{"formula": "orthorhombic ScSn₂", "sg": "No. 63", "xc": "PET-OMAD-S (machine-learned potential)", "lowest Γ-point phonon frequency excluding acoustic modes (imaginary reported as negative) [cm⁻¹]": 56.84}
{"formula": "Ba2Sr2ZnAu", "sg": "P-4m2", "xc": "MACE-MPA-0 (machine-learned potential)", "speed of sound (shear waves, polycrystal) [km s⁻¹]": 1.254, "θ_D^el [K]": 119.9}
{"formula": "tetragonal ordered MgS₀.₈Te₀.₂", "sg": "No. 119", "xc": "SevenNet-0 (machine-learned potential)", "K_0 [GPa]": 45}
{"formula": "K2Ag2ThS4", "sg": "C2/m", "xc": "r2SCAN", "formation energy per atom [eV atom⁻¹]": -1.39}
{"formula": "triclinic MgBi₄O₈", "sg": "No. 2", "case": "(001) plane strained biaxially by -2%", "xc": "PBEsol", "lowest Γ-point phonon frequency excluding acoustic modes (imaginary reported as negative) [cm⁻¹]": 49.77}
{"formula": "cubic Zr₃Zn", "sg": "No. 223", "xc": "LDA", "atomic volume [Å³ per atom]": 19.2}
{"formula": "monoclinic ordered Si₀.₅Sn₀.₅", "sg": "No. 8", "xc": "HSE06", "remark": "doubtful", "computed E_gap [eV]": 0.25}
{"formula": "rhombohedral NiPt", "sg": "No. 166", "xc": "r2SCAN", "atomic volume [Å³ per atom]": 13.3}